Simulation summary

Task: estimate the r2SCAN result for Hf$_{5}$Ru$_{6}$Sn in No. 71.
Answer: density of states within about 0.4 eV of the Fermi energy 0.158 states/eV per atom

Task: estimate the HSE06 result for a tungsten-on-calcium substitution (W$_{\mathrm{Ca}}$) in infinite-layer CaCuO$_{2}$ (1/8 substitution).
Answer: substitution energy E$_{sub}$ 4.03 eV

Q: What does r2SCAN give for Au$_{6}$Ag$_{5}$Ge(001) in No. 71 (d$_{slab}$ = 18.3 Å)?
A: The work function Φ is 4.55 eV.

Q: What does HISS give for CdAs$_{2}$(100) in No. 33 (d$_{slab}$ = 10.3 Å) (remark: doubtful: it includes the strain energy of another functional's geometry)?
A: The specific surface energy is 0.36 J m-2.

Task: estimate the r2SCAN+rVV10 result for Sc$_{2}$CS(11-20) in No. 194 (d$_{slab}$ = 5.1 Å).
Answer: specific surface energy 2.14 J m-2

Q: What does optB88-vdW give for neutral copper on the phosphorus site (Cu$_{\mathrm{P}}$) in K$_{3}$Cu$_{3}$P$_{2}$ in No. 166 (calculated in a cell of 32 atoms)?
A: The computed largest energy gap near the Fermi level is 0.625 eV and the computed energy gap between occupied and unoccupied states is 0.625 eV.

Q: What does MS-PBEl give for BaSr$_{2}$FeSn$_{2}$O$_{9}$ in No. 164?
A: The total magnetic moment per atom is 0.19 Bohr magnetons per atom.

Q: What does r2SCAN+SOC give for a sulfur-on-boron substitution (S$_{\mathrm{B}}$) (6-fold site) in Ru$_{2}$B$_{3}$ in No. 194 (1/24 substitution) (remark: doubtful: it includes the strain energy of another functional's geometry)?
A: The substitution energy E$_{sub}$ is 2.45 eV.

Task: estimate the PET-MAD-S 1.6 (machine-learned potential) result for an antimony-on-silicon substitution (Sb$_{\mathrm{Si}}$) in Cr$_{3}$Si in No. 223 (1/8 substitution).
Answer: substitution energy E$_{sub}$ 2.66 eV

Task: estimate the r2SCAN+rVV10 result for a gallium-on-lead substitution (Ga$_{\mathrm{Pb}}$) in Rb$_{4}$PbBr$_{6}$ in No. 167 (1/4 substitution).
Answer: net spin magnetic moment per cell 1 Bohr magnetons and max. atomic spin moment m$_{s}$ 0.388 Bohr magnetons

Task: estimate the PBEsol result for Sc2SbAsO8 in P-1.
Answer: formation energy per atom -2.35 eV per atom

Task: estimate the rVV10 result for a nanosheet of GaBNP in No. 12 (layer count 3).
Answer: IP 5.51 eV

Q: What does PBEsol+DMFT give for the (001) surface of CoNi in C2/m (15.1 Å film)?
A: The computed energy band gap is 0.00 eV.

Task: estimate the HISS result for LaAgAl$_{4}$Ge$_{2}$(10-10) in No. 166 (d$_{slab}$ = 6.1 Å) (remark: doubtful).
Answer: work function Φ 3.98 eV

Q: What does r2SCAN give for a silicon-on-silver substitution (Si$_{\mathrm{Ag}}$) in chalcopyrite AgInS$_{2}$ (1/10 substitution)?
A: The substitution energy E$_{sub}$ is 2.60 eV.

Q: What does r2SCAN give for Pb substituting for Ga in In2GaP2Sb in Imm2 (1 in 5)?
A: The substitution energy E$_{sub}$ is 1.85 eV.

Q: What does PBEsol give for Pb substituting for Sc in Sc2CdSe4 in I41/amd (1 in 8)?
A: The a-axis lattice constant is 7.942 Å, the c-axis lattice parameter is 11.27 Å, the average nearest-neighbor distance at the 6-coordinate dopant site is 2.888 Å and the change in average atomic volume is 2.019 %.

Q: What does LDA give for a neutral arsenic vacancy defect (Vac$_{\mathrm{As}}$) in Na$_{2}$ThAs$_{2}$ in No. 164 (calculated in a cell of 45 atoms) (remark: doubtful)?
A: The net spin magnetic moment per cell is 0.008 Bohr magnetons and the max. atomic spin moment m$_{s}$ is 0.000 Bohr magnetons.

Q: What does PBEsol give for PdAuIn in No. 166?
A: The formation energy per atom is -0.25 eV per atom.

Task: estimate the WC result for the (100) surface of Hf2In5 in P4/mbm (10.2 Å film).
Answer: computed energy band gap 0.00 eV

Task: estimate the EV93 result for Fe$_{5}$Si(10-10) in No. 164 (d$_{slab}$ = 13.6 Å).
Answer: total magnetic moment per atom 1.83 Bohr magnetons per atom

Q: What does r2SCAN give for SrAuP(010) in No. 36 (d$_{slab}$ = 11.5 Å)?
A: The IP is 3.92 eV.

Task: estimate the LDA+SOC result for HfAuAl(11-20) in No. 187 (d$_{slab}$ = 11.0 Å).
Answer: work function Φ 4.72 eV

Task: estimate the PET-OMAD-S (machine-learned potential) result for SnGe$_{2}$Si$_{2}$C in No. 8.
Answer: mean atomic volume 18.8 Å3/atom

Task: estimate the PET-MAD-S 1.6 (machine-learned potential) result for Cd substituting for Bi (site 2 of 2) in GeBi4Te7 in P-3m1 (1 in 12) (remark: doubtful: it includes the strain energy of another functional's geometry).
Answer: substitution energy E$_{sub}$ -0.12 eV

Measurements on undoped GaN (P63mc) find a band gap of 3.39 eV (bulk).
Q: What does PBEsol give for Sb substituting for Ga in rock-salt GaN in Fm-3m (1 in 27)?
A: The computed largest energy gap near the Fermi level is 0.204 eV and the computed energy gap between occupied and unoccupied states is 0.130 eV.

Task: estimate the HISS result for Ta substituting for Ca in orthorhombic CaZrO3 in Pnma (25% Ta).
Answer: computed largest energy gap near the Fermi level 3.458 eV, computed energy gap between occupied and unoccupied states 1.478 eV, net spin magnetic moment per cell 1 Bohr magnetons and max. atomic spin moment m$_{s}$ 0.428 Bohr magnetons

Task: estimate the HSE06+D3(BJ) result for a phosphorus-on-selenium substitution (P$_{\mathrm{Se}}$) (site 4 of 4) in InGa$_{2}$TeSe$_{2}$ in No. 1 (1/12 substitution).
Answer: substitution energy E$_{sub}$ 1.48 eV

Task: estimate the r2SCAN result for a thin (001)-oriented layer of Rh$_{2}$Ni$_{3}$ (parent-cubic {110} orientation, thickness of about 13 Å, with replacement of the outermost nickel by platinum) (remark: doubtful).
Answer: work function Φ 5.51 eV

Q: What does r2SCAN give for the (100) surface of Ti4Co in I4/m (10.5 Å film)?
A: The average nearest-neighbor distance ⟨d$_{NN}$⟩ is 2.500 Å, the extent of the slab's atomic coordinates along the surface normal is 9.635 Å and the shortest nearest-neighbor distance is 2.410 Å.

Q: What does PBEsol give for SrCa$_{3}$Zr$_{4}$N$_{8}$ in No. 12?
A: The shear modulus (VRH average) is 123.1 GPa, the modulus of elasticity (Hill average) is 298.8 GPa, the Voigt-Reuss-Hill Poisson ratio ν$_{VRH}$ is 0.213, the longitudinal sound speed in the polycrystalline material is 7.921 km s⁻¹, the shear sound speed (polycrystalline) is 4.781 km s⁻¹ and the Debye characteristic temperature from elastic data is 666.0 K.

Task: estimate the SOGGA11 result for Al substituting for W (next to 3 S and 3 Te) in Ta2W2S7Te in P3m1 (1 in 8) (remark: doubtful: it includes the strain energy of another functional's geometry).
Answer: substitution energy E$_{sub}$ 1.67 eV